When a Ga atom (with a share of the trapped electrons; neighbours O at 1.86, 1.89 and 2.14 Å; nearest metal Zn at 2.49 Å; 1.63 Å from the defect) at an O vacancy (charge 0; the missing O was bonded to 1 In, 1 Ga and 2 Zn; nearest metals Ga at 1.6 Å, Zn at 1.9 Å, Zn at 2.5 Å, In at 2.5 Å and Ga at 3.5 Å) in amorphous InGaZnO$_{4}$ cooled from the melt at 3 K/ps is calculated with r²SCAN (remark: not checked against measurements; a learned potential made the glass; with the core hole its sign may differ), the ΔE$_{B}$(Ga 1s, initial state) with respect to the pristine-film Ga average is -0.28 eV and the Ga 1s binding energy shift in the initial-state approximation, relative to the same atom without the defect is -0.16 eV.
We ran detailed balance with unit sticking on RPBE//rev-vdW-DF2 on CH2NH adsorbed on Si-terminated C49-TiSi2(021) (axes a < c < b) (remark: the same calculation in rev-vdW-DF2 missed its lab check on binding energies; the surface itself rearranges) and found that its log10(k$_{des}$/s⁻¹) at 200 °C is 7.0, its log10(k$_{des}$/s⁻¹) at 300 °C is 8.9 and its log10(k$_{des}$/s⁻¹) at 400 °C is 10.2.
When the reaction Si3H8* → SiH3SiH2SiH2* + H* on Si-terminated tetragonal MoSi2(112) precovered with 16.9 Si per nm² (1.24 nm² cell) is calculated with optB88-vdW//rev-vdW-DF2 (remark: not checked against measurements; the surface itself rearranges; the layer rearranges into a lower form than its reference; the layer has a lower arrangement that the search missed), the reaction energy for separately adsorbed reactants and products is -1.28 eV.
When a single B atom on freestanding pristine hexagonal 2L-SiO$_{2}$ is calculated with transition-state theory on RPBE-D3(0) on r²SCAN+rVV10 geometries (remark: not checked against measurements; rough, by a factor of ten or more; no tunnelling), the log10 of the jump frequency in s⁻¹ from the landing site over the through-membrane barrier at 25 °C is 8.8 and the log10 of the jump frequency in s⁻¹ from the landing site over the through-membrane barrier at 400 °C is 10.8.
When a free-standing rutile (P42/mnm) SnO$_{2}$(001) slab with 3 cation layers (bare surfaces) is calculated with r²SCAN+rVV10 (remark: not checked against measurements), the in-plane surface stress τ in the direction of the 4.75 Å cell vector (positive in tension) is 2.68 N/m, the surface stress perpendicular to the 4.75 Å cell edge (tensile positive) is 2.68 N/m and the absolute value of the shear surface stress τ$_{xy}$ with x parallel to the 4.75 Å lattice vector is 3.07 N/m.
When Te-doped m-Hf$_{0.5}$Zr$_{0.5}$O$_{2}$ (P21/c), 12.5 cat% Te (cell and ions relaxed to zero stress, single Hf$_{14}$Zr$_{14}$Te$_{4}$O$_{64}$ SQS cell) is calculated with HSE06 on r²SCAN+rVV10 geometries (remark: not checked against measurements), the theoretical VBM–CBM gap (counting any defect levels) is 4.05 eV.
When a nearest-neighbor N$_{\mathrm{O}}$–V$_{\mathrm{Mg}}$ pair in MgO (lowest formation energy configuration for each q) is calculated with r²SCAN (remark: the supercell may bias an open shell's anisotropy; not checked against measurements), the lowest principal value of the force dipole tensor at defect charge q = -1, Fermi level at the top of the valence band (positive when it dilates the crystal) is 2.3 eV, the middle eigenvalue of the elastic dipole tensor, charge state -1, E$_{F}$ at the valence band maximum (positive for lattice expansion) is 2.4 eV and the largest eigenvalue of the defect force-dipole tensor at charge -1, with the Fermi level at the valence band edge (positive when the defect expands the lattice) is 9.3 eV.
When cubic rocksalt (B1) AlN with calcium and hafnium substituting 16.7% and 16.7% of the cations, respectively (cell and ions relaxed to zero stress, single Al$_{32}$Ca$_{8}$Hf$_{8}$N$_{48}$ SQS cell) is calculated with HSE06 on r²SCAN+rVV10 geometries (remark: this method missed its lab check), the theoretical VBM–CBM gap (counting any defect levels) is 2.75 eV.
When the gas-phase dissociation TeH(SiMe3)⁻ → Te(SiMe3) + H⁻ is calculated with ωB97M-V//ωB97X-D3(BJ) (remark: not checked against measurements; the ion is at best metastable), the energy change on dissociation at 0 K is 1.67 eV.
We ran r²SCAN on SnO$_{2}$ (P42/mnm) with a substitutional niobium concentration of 1.1×10²¹ cm⁻³ (4.17% of the tin positions) (periodically repeated neutral dopants, lattice constants fixed at the undoped r2SCAN values, no SOC) (remark: not checked against measurements; dopant states pin the Fermi level, so the carrier count is an estimate) and found that its Fermi energy E$_{F}$ above the conduction-band minimum (CBM) is 0.627 eV.
When AlCpI2 adsorbed on Al/Co-terminated CoAl(110) is calculated with r²SCAN+rVV10//rev-vdW-DF2 (remark: the same calculation in rev-vdW-DF2 missed its lab check; a bond is so stretched that an adsorbate may be little more than its pieces; close to its periodic image, so may depend on the cell's size; the slab's lower magnetic state isn't used), the ΔE$_{ads}$ (negative for stable adsorption) is -4.72 eV and the energy of formation from Al(s), CH$_{4}$(g), HI(g) and H$_{2}$(g) is -0.28 eV.
We ran ωB97M-V/C-PCM//B3LYP-D4 on the aqueous Ga(OH)$_{2}$(H$_{2}$O)-AsH$_{2}$ + H$_{3}$PO$_{4}$ reaction (Ga–As cleavage, GaAs cluster model) (6 additional explicit H₂O, etchant at 1 mol L⁻¹, path starting with binding of the new group at the metal center) (remark: this method missed its lab check; the metal has fewer neighbors than in many solids, so may react far more easily than its film; the metal may hold too few waters; ωB97M-V's barriers on metals are below measured ones) and found that its free energy of activation ΔG$_{act}$ (25 °C, max. rise from reactants or any prior minimum) is 94.3 kJ mol⁻¹ and its decadic logarithm of the Eyring–Polanyi rate per bond in s⁻¹ at 25 °C with etchant at 1 mol dm⁻³ is -3.7.
We ran r²SCAN on HSE06 geometries on a nearest-neighbor Al$_{\mathrm{Si}}$–F$_{\mathrm{O}}$ pair in alpha-quartz SiO$_{2}$ (space group P3$_{2}$21, No. 154) (charge +1, spin 1/2, about C1 symmetry, nucleus: Si with 4 O at 1.59 to 1.65 Å, 1.65 Å from the atom with the most spin) (remark: HSE06, which gave the structure, may spread the hole too far; the isotropic part lacks core polarization) and found that its isotropic hyperfine constant a(²⁹Si) is 19.5 MHz and its anisotropic ²⁹Si hyperfine constant b (A∥ = a + 2b) is -0.23 MHz.
We ran ωB97M-V/SMD//B3LYP-D4 with 12 explicit outer waters on [RuF₅(H₂O)]²⁻ in aqueous solution (six-coordinate octahedral, total spin 1/2) and found that its combined IAO charge of all outer-sphere H2O molecules is -0.41 e.
When Mo thermal ALD on Mo(321) (precursor: Mo(C5H5)2H2, reactant: HCOOH) (doses: 10 Pa for 2 s then 100 Pa for 10 s, with 5 s purges) is calculated with a mean-field microkinetic model on r²SCAN+rVV10//rev-vdW-DF2 (worse than guessing on published processes) (remark: this model missed its lab check; every site acts as a step edge in the model; the precursor already loosens a ligand as it lands; the model has no sink for the precursor's carbon, so any that stays limits growth; saturation is unsure, as dense layers rebuild the surface; near this end, deposition starts late, within 200 more cycles), the lower limit of the ALD temperature window (scanned from 50 to 400 °C) is 400 °C.
When Mo(CO)6 adsorbed on a full inhibitor layer of CF3COOH (bound by CF3COOH + NH2* → C2O2F3* + NH3; 3.4 per nm²), less one molecule per cell, on amorphous Si3N4 with 4.3 NH2 and 4.3 NH per nm² (1.16 nm² cell) is calculated with r²SCAN+rVV10 (remark: one patch of a glass that a learned potential made; the slab has a lower form), the shortest O–Si distance between the molecule and the surface (O in the molecule, Si in the surface) is 3.27 Å, the vertical distance of the precursor's Mo above the undisturbed layer's highest heavy atom is -0.2 Å and the total Bader charge of the adsorbed molecule is 0.00 e.